Simulation summary

r²SCAN gives BaSrCa2O2Te2 (P3m1) an ε_s of 11.8.
r²SCAN gives MgN6 (No. 70) an ε_s of 4.4.